Crystal & Space group & System & Theory & Result & expt. \\
\hline
LaHg$_{2}$Bi & No. 123 & - & r2SCAN+rVV10 & mass per unit volume 11.26 g/cm3; E$_{coh}$ 2.69 eV/atom; DOS at the Fermi level 0.36 per eV per atom & - \\
BaGaN & P4/nmm & - & hybrid DFT (HSE06) & mass per unit volume 5.54 g/cm3; decomposition energy ΔE$_{d}$ (compound minus competing phases) 109 meV atom⁻¹ & - \\
SrRu2Ge2 & I4/mmm & - & DFT (r2SCAN) & mass per unit volume 7.50 g/cm3; decomposition energy ΔE$_{d}$ (compound minus competing phases) -101 meV atom⁻¹; E$_{coh}$ 4.97 eV/atom; DOS at the Fermi level 0.36 per eV per atom & - \\
europium(III) iodide & No. 63 & - & r2SCAN+rVV10 & mass per unit volume 5.85 g/cm3; decomposition energy ΔE$_{d}$ (compound minus competing phases) 27 meV atom⁻¹; E$_{coh}$ 3.10 eV/atom; DOS at the Fermi level 1.14 per eV per atom & - \\
cubic perovskite strontium metasilicate & - & - & r2SCAN+rVV10 & mass per unit volume 5.59 g/cm3; decomposition energy ΔE$_{d}$ (compound minus competing phases) 225 meV atom⁻¹; E$_{coh}$ 6.15 eV/atom & SrSiO3 (hexagonal SrSiO3): density = 3.65 g/cm³ (single crystal) \\
CrBe15Si16As32 & I-4 & - & DFT (r2SCAN) & mass per unit volume 4.11 g/cm3; decomposition energy ΔE$_{d}$ (compound minus competing phases) 24 meV atom⁻¹; E$_{coh}$ 3.82 eV/atom & - \\
anosovite-type tantalum(V) nitride & - & - & DFT (r2SCAN) & mass per unit volume 9.95 g/cm3; decomposition energy ΔE$_{d}$ (compound minus competing phases) -114 meV atom⁻¹; E$_{coh}$ 7.25 eV/atom & density = 9.85 g/cm³ \\
Fe$_{5}$GaAl$_{4}$ & No. 123 & no spin & DFT (r2SCAN) & mass per unit volume 6.59 g/cm3; E$_{coh}$ 4.06 eV/atom; DOS at the Fermi level 1.40 per eV per atom & - \\
κ-Zr$_{9}$Re$_{4}$B & - & - & DFT (r2SCAN) & mass per unit volume 9.67 g/cm3; decomposition energy ΔE$_{d}$ (compound minus competing phases) 12 meV atom⁻¹; E$_{coh}$ 6.56 eV/atom; DOS at the Fermi level 0.67 per eV per atom & - \\
Ti12Ga8N3 & R32 & - & DFT (r2SCAN) & mass per unit volume 6.09 g/cm3; decomposition energy ΔE$_{d}$ (compound minus competing phases) 77 meV atom⁻¹; E$_{coh}$ 4.92 eV/atom; DOS at the Fermi level 0.70 per eV per atom & - \\
CsI5 & Cmcm & - & r2SCAN+rVV10 & mass per unit volume 4.59 g/cm3; decomposition energy ΔE$_{d}$ (compound minus competing phases) 35 meV atom⁻¹; E$_{coh}$ 1.95 eV/atom & - \\
Sc$_{16}$Co$_{24}$Ir$_{7}$As & No. 12 & - & DFT (r2SCAN) & mass per unit volume 8.54 g/cm3; decomposition energy ΔE$_{d}$ (compound minus competing phases) 46 meV atom⁻¹; E$_{coh}$ 5.29 eV/atom; DOS at the Fermi level 0.59 per eV per atom & - \\
Ca$_{8}$La$_{8}$Co$_{7}$Nb$_{8}$VO$_{48}$ & No. 1 & - & r2SCAN+U & mass per unit volume 5.69 g/cm3; decomposition energy ΔE$_{d}$ (compound minus competing phases) 15 meV atom⁻¹ & - \\
FeZr$_{3}$I$_{3}$ & No. 11 & - & r2SCAN+rVV10 & mass per unit volume 6.16 g/cm3; decomposition energy ΔE$_{d}$ (compound minus competing phases) 53 meV atom⁻¹; E$_{coh}$ 4.55 eV/atom; DOS at the Fermi level 0.19 per eV per atom & - \\
Bi$_{8}$In$_{4}$Nb$_{3}$ReO$_{28}$ & No. 1 & - & DFT (r2SCAN) & mass per unit volume 7.98 g/cm3; decomposition energy ΔE$_{d}$ (compound minus competing phases) 22 meV atom⁻¹; E$_{coh}$ 4.91 eV/atom & - \\
Ba$_{2}$O(SO$_{4}$) & No. 14 & - & DFT (r2SCAN) & mass per unit volume 4.54 g/cm3; decomposition energy ΔE$_{d}$ (compound minus competing phases) 21 meV atom⁻¹; E$_{coh}$ 5.16 eV/atom & - \\